First-principles data

| Formula | Space group | Method | Result |
|---|---|---|---|
| NaNdO2 | I41/amd, no. 141 | r2SCAN+rVV10 | ΔH_f -2.9 eV/atom |
| Fe3Pd3Pt2 | C222, no. 21 | r2SCAN | net magnetization 1.4 Bohr magnetons per atom |
| HfV3Al12 | P42/mnm, no. 136 | r2SCAN | modulus of rigidity 104.6 GPa; Young's modulus 245 GPa |
| AlGeSe | R-3m, no. 166 | r2SCAN+rVV10 | bulk elastic modulus 38 GPa |
| CuGaMoO5 | Pbcn, no. 60 | r2SCAN | ΔH_f -1.8 eV/atom |
| NiHfTe4 | P-3m1, no. 164 | r2SCAN+rVV10 | calculated density 7.81 g/cm3; E_hull (compound itself excluded from the hull) 8 meV atom⁻¹; cohesive energy E_c 4.21 eV/atom; DOS(E_F) 0.37 per eV per atom |
| PtZrIrS5 | Pm | r2SCAN+rVV10 | calculated density 6.80 g/cm3; E_hull (compound itself excluded from the hull) 66 meV atom⁻¹; cohesive energy E_c 5.32 eV/atom; DOS(E_F) 0.08 per eV per atom |
| FeCo2Sn3 | Cmmm, no. 65 | r2SCAN | bulk elastic modulus 118 GPa |